Calculated properties

InSnSb (R3m), (11-20) surface, 8.5 Å film by r2SCAN -> surface energy 0.37 J/m^2
monoclinic Hf2PdSi2 (100) surface (C2/m, no. 12), t_film = 13.4 Å by PBEsol -> surface energy 2.28 J/m^2